Computed values

quartz (silicon dioxide) [P3221], zirconium substitutional on silicon, charge -1, spin 1/2, about C2 symmetry, nucleus: O with 2 Si at 1.61 to 1.62 Å, 3.52 Å from the atom with the most spin, mean of 2 alike | HSE06 (remark: a lower, rearranged state exists) | oxygen-17 hyperfine interaction tensor eigenvalue closest to zero: -9.78 MHz | ¹⁷O A-tensor eigenvalue of intermediate magnitude: -9.82 MHz | ¹⁷O HFC principal value Aii (greatest in magnitude): -11.5 MHz | core-polarization contribution to the ¹⁷O isotropic hyperfine coupling constant: 0.11 MHz
m-hafnia, defect pair of a nitrogen substitutional on oxygen and a nitrogen substitutional on oxygen, charge +1, spin 1/2, on the O site with 3 Hf at a mean 2.08 Å and the O site with 3 Hf at a mean 2.08 Å, about C1 symmetry, nucleus: O with 3 Hf at 2.05 to 2.11 Å, 2.72 Å from the atom with the most spin | HSE06 | oxygen-17 hyperfine interaction tensor eigenvalue closest to zero: -3.32 MHz | ¹⁷O A-tensor eigenvalue of intermediate magnitude: -3.36 MHz | ¹⁷O HFC principal value Aii (greatest in magnitude): -13.3 MHz | core-polarization contribution to the ¹⁷O isotropic hyperfine coupling constant: 2.53 MHz